| Compound | Symmetry | System | Functional | Result |
|---|---|---|---|---|
| Hf-Ni-Bi compound HfNiBi | F-43m, No. 216 | -1.5% equibiaxial strain in (110) | HSE | lowest zone-center optical phonon frequency (negative if imaginary) 134.8 1/cm |
| Y-Zn-Al compound Y2ZnAl | Amm2, No. 38 | - | GGA-PBEsol | lowest zone-center optical phonon frequency (negative if imaginary) 116.2 1/cm |
| magnesium bismuth oxide MgBi4O8 | P-1, No. 2 | +1% equibiaxial strain in (001) | PET-OMAD-S+D3(BJ) (machine-learned potential) | lowest zone-center optical phonon frequency (negative if imaginary) 54.44 1/cm |
| rock-salt CHf | Fm-3m, No. 225 | +3% equibiaxial strain in (111) | HSE | lowest zone-center optical phonon frequency (negative if imaginary) 348.7 1/cm |
| MgS7SeZn7 | P3m1, No. 156 | - | r²SCAN | lowest zone-center optical phonon frequency (negative if imaginary) 29.85 1/cm; average lattice thermal conductivity at 300 K 15.26 W/m·K; in-plane (⊥ c) lattice thermal conductivity at 300 K 17.12 W/m·K; c-axis κ_lat at 300 K 11.53 W/m·K; mean κ_lat of the monoisotopic crystal at T = 300 K 16.13 W/m·K |
| S2Si | P3221, No. 154 | pressurized to 3 GPa | GGA-PBEsol | lowest zone-center optical phonon frequency (negative if imaginary) 72.13 1/cm; average high-frequency dielectric constant 6.811; directionally averaged long-wavelength refractive index 2.610; birefringence Δn (ne − no) 0.181 |
| Sr-Mg-Bi compound SrMg2Bi2 | I4/mmm, No. 139 | +1% equibiaxial strain in (001) | PBEsol+D3 | lowest zone-center optical phonon frequency (negative if imaginary) 57.54 1/cm |
| magnesium zinc oxide Mg2ZnO3 | Immm, No. 71 | shear strain of +3.6% between the [010] and [100] directions | GGA-PBEsol | lowest zone-center optical phonon frequency (negative if imaginary) 158.4 1/cm; average lattice thermal conductivity at 300 K 15.50 W/m·K; mean κ_lat of the monoisotopic crystal at T = 300 K 15.88 W/m·K |
| CaY2InC | P4/mmm | - | GGA-PBEsol | lowest zone-center optical phonon frequency (negative if imaginary) 77.74 1/cm; basal-plane ρe-ph at 300 K 129.9 μΩ-cm; phonon-induced electrical resistivity in the c direction at 300 K 187.3 μΩ-cm; EPC constant λ 0.659; electron mean free path λ (300 K) 1.766 nm |
| La-Au-Ga compound LaAuGa6 | P4/mmm, No. 123 | pressurized to 10 GPa | GGA-PBEsol | lowest zone-center optical phonon frequency (negative if imaginary) 44.13 1/cm |
| strontium lead hafnium oxide SrPbHf2O6 | Imm2, No. 44 | - | SevenNet-0+D3(BJ) (machine-learned potential) | lowest zone-center optical phonon frequency (negative if imaginary) 41.10 1/cm |
| AlIn3P3Sb | Pmm2, No. 25 | constrained to the In3AlAsP3 lattice | GGA-PBEsol | lowest zone-center optical phonon frequency (negative if imaginary) 52.53 1/cm |